Within RPBE, substitutional vanadium adjacent to a vacancy in Au (space group Fm-3m) (minimum-energy geometry along the jump path) (remark: the same calculation in PBEsol missed its lab check) is found to have a P_min, lowest principal value of the elastic dipole tensor P_ij (P > 0 for expansion) of -7.8 eV, an intermediate eigenvalue of the elastic dipole tensor (positive for lattice expansion) of -7.5 eV and a largest principal value of the elastic dipole tensor (positive for lattice expansion) of -7.5 eV.
Within DFT (r2SCAN), interstitial Be in monoclinic HfO2 (space group P21/c) (in the lowest form on its migration path) (remark: a rival form or path lies close; not checked against measurements) is found to have a lowest eigenvalue of the elastic dipole tensor in charge state +2, with the Fermi level at the VBM (positive for lattice expansion) of -3.7 eV, a second-largest principal value of the elastic dipole tensor P_ij at q = +2 with the Fermi level at the valence band edge (positive sign for expansion) of 2.9 eV and a P_max(q = +2, E_F = E_VBM), largest eigenvalue of the elastic dipole tensor (positive = expansion) of 13.7 eV.
Within DD-r²SCAN, aluminum at the zirconium position adjacent to nitrogen at the oxygen position in HfZrO4 (hafnium zirconium oxide) (space group Pc) (ordered alloy, ground-state structure in each charge state) (remark: the supercell may bias an open shell's anisotropy; not checked against measurements) is found to have a lowest eigenvalue of the elastic dipole tensor in charge state +3, with the Fermi level at the VBM (positive for lattice expansion) of -2.7 eV, a second-largest principal value of the elastic dipole tensor P_ij at q = +3 with the Fermi level at the valence band edge (positive sign for expansion) of 0.6 eV and a P_max(q = +3, E_F = E_VBM), largest eigenvalue of the elastic dipole tensor (positive = expansion) of 7.0 eV.
C on N's site next to interstitial H in beta-Si3N4 (space group P63/m) (in its lowest form at each charge) was studied in DFT (r2SCAN) (remark: the pair may not be bound; not checked against measurements), where its lowest eigenvalue of the elastic dipole tensor in charge state +2, with the Fermi level at the VBM (positive for lattice expansion) equals -9.4 eV, its second-largest principal value of the elastic dipole tensor P_ij at q = +2 with the Fermi level at the valence band edge (positive sign for expansion) equals 14.5 eV and its P_max(q = +2, E_F = E_VBM), largest eigenvalue of the elastic dipole tensor (positive = expansion) equals 14.5 eV.
Within RPBE, Ni on Mo's site next to a vacancy of Mo in Mo (space group Im-3m) (in the lowest form on its migration path) (remark: the same calculation in PBEsol missed its lab check) is found to have a P_min, lowest principal value of the elastic dipole tensor P_ij (P > 0 for expansion) of -15.3 eV, an intermediate eigenvalue of the elastic dipole tensor (positive for lattice expansion) of -14.7 eV and a largest principal value of the elastic dipole tensor (positive for lattice expansion) of -14.7 eV.
Within hybrid DFT (HSE06), copper at the tin position in cassiterite (SnO2) (minimum-energy configuration at every charge state) (remark: the supercell may bias an open shell's anisotropy; not checked against measurements) is found to have a lowest eigenvalue of the elastic dipole tensor in charge state +1, with the Fermi level at the VBM (positive for lattice expansion) of -10.3 eV, a second-largest principal value of the elastic dipole tensor P_ij at q = +1 with the Fermi level at the valence band edge (positive sign for expansion) of -5.5 eV and a P_max(q = +1, E_F = E_VBM), largest eigenvalue of the elastic dipole tensor (positive = expansion) of 6.3 eV.
N on O's site next to interstitial Cu in alpha-quartz SiO2 (space group P3221) (in its lowest form at each charge) was studied in DD-r²SCAN (remark: not checked against measurements), where its algebraically smallest eigenvalue of P_ij, the elastic dipole tensor, in the 0 charge state (positive if the crystal expands) equals 1.6 eV, its middle principal value of the elastic dipole tensor P_ij at q = 0 (positive = expands the crystal) equals 4.3 eV and its largest principal value of the elastic dipole tensor in charge state 0 (positive for lattice expansion) equals 5.7 eV.
Copper at the zinc position adjacent to the oxygen vacancy in wurtzite ZnO (minimum-energy configuration at every charge state) was studied in HSEsol (remark: not checked against measurements), where its lowest eigenvalue of the elastic dipole tensor in charge state -1, with the Fermi level at the VBM (positive for lattice expansion) equals -12.8 eV, its second-largest principal value of the elastic dipole tensor P_ij at q = -1 with the Fermi level at the valence band edge (positive sign for expansion) equals -11.3 eV and its P_max(q = -1, E_F = E_VBM), largest eigenvalue of the elastic dipole tensor (positive = expansion) equals -9.4 eV.